Computed values

* w-aluminium nitride, Li-for-Al substitution paired with a Ga-for-Al substitution, charge 0, spin 1, about Cs symmetry, nucleus: N with 3 Al at 1.89 to 1.92 Å and 1 Li at 2.21 Å, with the most spin: HSE net p spin on the atom (in its PAW sphere) 0.492 electrons
* monoclinic zirconium(IV) oxide, Ni-for-Zr substitution, charge 0, spin 1, about C1 symmetry, nucleus: O with 3 Zr at 2.03 to 2.18 Å, 4.52 Å from the atom with the most spin: HSE (remark: a lower, rearranged state exists) net p spin on the atom (in its PAW sphere) 0.025 electrons
* monoclinic hafnium(IV) oxide (P2₁/c), Sn-for-Hf substitution paired with an Al-for-Hf substitution, charge 0, spin 1/2, about C1 symmetry, nucleus: O with 1 Al at 2.11 Å, 1 Hf at 2.28 Å and 1 Sn at 2.28 Å, with the most spin: HSE (remark: a lower, rearranged state exists) net p spin on the atom (in its PAW sphere) 0.699 electrons
* alpha-aluminum(III) oxide (R-3c), Mg-for-Al substitution paired with a Hf-for-Al substitution, charge -1, spin 1/2, about C3 symmetry, nucleus: O with 2 Al at 1.82 Å, 1 Mg at 2.13 Å and 1 Hf at 2.14 Å, 2.14 Å from the atom with the most spin, mean of 3 alike: HSE net p spin on the atom (in its PAW sphere) 0.007 electrons
* rutile TiO2 (P42/mnm), Ga on Ti's site next to a vacancy of O, charge +2, spin 1/2, about C1 symmetry, nucleus: O with 2 Ti at 1.90 to 2.01 Å and 1 Ga at 1.95 Å, 2.68 Å from the atom with the most spin: HSE net p spin on the atom (in its PAW sphere) 0.016 electrons
* β-gallium sesquioxide (C2/m), Li-for-Ga substitution paired with a Be-for-Ga substitution, charge -2, spin 1/2, on the Ga site with 4 O at a mean 1.84 Å and the Ga site with 6 O at a mean 2.00 Å, about C1 symmetry, nucleus: O with 3 Ga at 1.86 to 1.95 Å, 2.67 Å from the atom with the most spin: HSE net p spin on the atom (in its PAW sphere) 0.051 electrons
* cubic Y2O3 (Ia-3), interstitial H next to interstitial O, charge 0, spin 1/2, about C1 symmetry, nucleus: O with 1 O at 2.23 Å and 4 Y at 2.25 to 2.35 Å, 2.23 Å from the atom with the most spin: HSE (remark: this charge is never the stable one) net p spin on the atom (in its PAW sphere) 0.282 electrons
* ZrSiO4 (I41/amd), La on Zr's site next to a vacancy of O, charge 0, spin 1/2, about Cs symmetry, nucleus: O with 1 Si at 1.61 Å, 1 Zr at 2.18 Å and 1 La at 2.31 Å, 5.7 Å from the atom with the most spin: HSE (remark: this charge is never the stable one) net p spin on the atom (in its PAW sphere) 0.003 electrons
* indium gallium zinc oxide (P2/m), Li-for-Zn substitution paired with an Al-for-Zn substitution, Ga and Zn ordered in rows, charge +1, spin 1/2, about C1 symmetry, nucleus: O with 1 Ga at 1.92 Å, 1 Li at 2.01 Å and 1 Zn at 2.04 Å, with the most spin: HSE net p spin on the atom (in its PAW sphere) 0.673 electrons
* α-quartz silicon(IV) oxide (P3₂21), S-for-O substitution paired with a Ge-for-Si substitution, charge +1, spin 1/2, about C1 symmetry, nucleus: O with 2 Si at 1.58 to 1.63 Å, 3.0 Å from the atom with the most spin: HSE net p spin on the atom (in its PAW sphere) 0.026 electrons
* rutile tin(IV) oxide (P4₂/mnm), Y-for-Sn substitution, charge 0, spin 1/2, about Cs symmetry, nucleus: O with 3 Sn at 2.06 to 2.10 Å, 2.84 Å from the atom with the most spin, mean of 2 alike: HSE net p spin on the atom (in its PAW sphere) 0.022 electrons
* wurtzite gallium mononitride (P6₃mc), In-for-Ga substitution paired with a F-for-N substitution, charge +1, spin 1/2, about Cs symmetry, nucleus: N with 3 Ga at 1.92 to 1.93 Å and 1 In at 2.12 Å, 2.12 Å from the atom with the most spin, mean of 2 alike: HSE (remark: this charge is never the stable one) net p spin on the atom (in its PAW sphere) 0.038 electrons
* rock-salt magnesium monoxide, Mg vacancy defect paired with a Ti-for-Mg substitution, charge +1, spin 1/2, about Cs symmetry, nucleus: O with 6 Mg at 2.08 to 2.14 Å, 2.93 Å from the atom with the most spin: HSE (remark: HSE06, which gave the structure, may spread the hole too far) net p spin on the atom (in its PAW sphere) 0.031 electrons
* hexagonal boron nitride, Be-for-B substitution paired with a Be-for-B substitution, at the measured lattice, charge 0, spin 1, about C1 symmetry, nucleus: N with 1 B at 1.42 Å and 2 Be at 1.59 to 1.60 Å, with the most spin: HSE net p spin on the atom (in its PAW sphere) 0.486 electrons
* wurtzite zinc monoxide (P6₃mc), N-for-O substitution paired with a Li-for-Zn substitution, charge -1, spin 1/2, about C3v symmetry, nucleus: N with 3 Zn at 1.92 to 1.93 Å and 1 Li at 2.32 Å, part of the defect and with the most spin: HSE net p spin on the atom (in its PAW sphere) 0.543 electrons
* hafnium zirconate (Pc), H in an interstitial position paired with a Sr-for-Hf substitution, polar orthorhombic phase, Hf and Zr in alternate (001) planes, charge 0, spin 1/2, about C1 symmetry, nucleus: O with 1 O at 2.08 Å, 1 Hf at 2.09 Å, 1 Zr at 2.10 Å and 1 Sr at 2.32 Å, with the most spin: HSE (remark: this charge is never the stable one) net p spin on the atom (in its PAW sphere) 0.512 electrons